Simulation summary

Calculations on ordered ZnSe0.5S0.5 (I-42d) with hybrid DFT (HSE06) yield a ΔHf of -0.92 eV per atom.
Calculations on UHf4N6 (Cmcm) with r²SCAN+rVV10 yield a ΔHf of -1.95 eV per atom.
With DFT (r2SCAN), we obtain for Sc4Bi2O (I4/mmm) a ΔHf of -1.36 eV per atom.
Calculations on SrRuSi2 (P21/m) with DFT (r2SCAN) yield a ΔHf of -0.62 eV per atom.
With r²SCAN+rVV10, we obtain for CsHg2Br5 (P21/m) a ΔHf of -0.95 eV per atom.
With hybrid DFT (HSE06), we obtain for melilite-type Ba2CdGe2O7 a ΔHf of -2.18 eV per atom.
Calculations on La3Cu2Sn7 (Cmmm) with DFT (r2SCAN) yield a ΔHf of -0.56 eV per atom.
With optB86b-vdW, we obtain for Sn5Se6 (C2/m) a ΔHf of -0.41 eV per atom.
Experimentally, CuFeO2 (R-3m) has a formation enthalpy of -127.3 kcal/mol (single crystal, 298 K). With r²SCAN+U, we obtain for delafossite cuprous ferrite (R-3m) a ΔHf of -1.27 eV per atom.
Calculations on Cd4O3S (I-42m) with DFT (r2SCAN) yield a ΔHf of -1.05 eV per atom.
With DFT (r2SCAN), we obtain for ordered Cd0.25Zn0.75O (P3m1) a ΔHf of -1.49 eV per atom.
Calculations on ordered Ga0.75Al0.25Sb (P-43m) with hybrid DFT (HSE06) yield a ΔHf of -0.26 eV per atom.
Calculations on Ba2B4Se13 (P21/c) with DFT (r2SCAN) yield a ΔHf of -0.67 eV per atom.
Calculations on CrO(PO4) (P4/n) with r²SCAN+U+rVV10 yield a ΔHf of -2.07 eV per atom.
Calculations on ScNbNi2Pb2 (R3m) with DFT (r2SCAN) yield a ΔHf of -0.32 eV per atom.
Calculations on AgCuMgSiTe4 (I-4) with HSE06+D3 yield a ΔHf of -0.31 eV per atom.